Within rev-vdW-DF2, CH3OH* dissociation into CH3* and OH* on Mo(110) with 2.9 preadsorbed (CH3)3CN per nm² (cell cross-section 1.75 nm^2) (remark: this method missed its lab check on clean surfaces' barriers; a structure isn't fully relaxed; a lower path, on which other bonds change too, may exist; the clean surface's cell may differ in width) is found to have an ETS(covered) − ETS(clean), both relative to the gas phase of 0.54 eV.

Within rev-vdW-DF2, the CH3CH(CH3)OH* → CH3CH(CH3)O* + H* step on the (0001) facet of Ru precovered with 0.6 p-cymene per nm² (1.59 nm² cell, cymene: p-cymene) (remark: this method missed its lab check on clean surfaces' barriers; the clean surface's cell may differ in width) is found to have an ETS(covered) − ETS(clean), both relative to the gas phase of 0.02 eV.

Within optB88-vdW//rev-vdW-DF2, the reaction N2O* → N2* + O* on Ir(111) precovered with 3.1 acac per nm² (1.61 nm² cell, acac: acetylacetonate) (remark: the same calculation in rev-vdW-DF2 missed its lab check on clean surfaces' barriers; the layer has a lower arrangement that the search missed; the search may have missed a lower arrangement of the layer; the clean surface's cell may differ in width) is found to have an ETS(covered) − ETS(clean), both relative to the gas phase of -0.23 eV.

CH3OH* → CH3O* + H* on acac-precovered Rh(111) (1.9 acac/nm²) (1.57 nm² cell, acac: acetylacetonate) was studied in RPBE//rev-vdW-DF2 (remark: the barrier may be too high, as the path starts above the reactants' lowest state; the clean surface's cell may differ in width), where its ETS(covered) − ETS(clean), both relative to the gas phase equals 0.31 eV.

the reaction AlCl3* → AlCl2* + Cl* on Al/Sc-terminated Al3Sc(111) precovered with 2.5 (MeCp) per nm² (cell cross-section 2.03 nm^2) was studied in RPBE//rev-vdW-DF2 (remark: the saddle has no imaginary mode on a rigid slab; the surface itself rearranges; the layer rearranges into a higher form than its reference, and a lower one may exist; may include a further rebuilding of the surface; the clean surface's cell may differ in width), where its ETS(covered) − ETS(clean), both relative to the gas phase equals 1.01 eV.

Within r²SCAN+rVV10//rev-vdW-DF2, H loss from SiH2Cl2* to give SiHCl2* and H* on the Si-terminated (111) facet of NiSi2 already carrying 8.7 Cl adatoms per nm² (cell cross-section 1.15 nm^2) (remark: the same calculation in rev-vdW-DF2 missed its lab check on clean surfaces' barriers; the surface itself rearranges; it binds differently on the clean surface) is found to have an ETS(covered) − ETS(clean), both relative to the gas phase of 1.56 eV.

Within r²SCAN+rVV10//rev-vdW-DF2, SiHCl3(ad) → SiCl3(ad) + H(ad) on Co/Si-terminated CoSi(100) precovered with CH2CHCH2 at 3.4 × 10¹⁴ cm⁻² (cell cross-section 1.17 nm^2) (remark: the same calculation in rev-vdW-DF2 missed its lab check on clean surfaces' barriers; the layer rearranges into a higher form than its reference, and a lower one may exist; the slab's lower magnetic state isn't used; the clean surface's value is doubtful) is found to have an ETS(covered) − ETS(clean), both relative to the gas phase of 0.35 eV.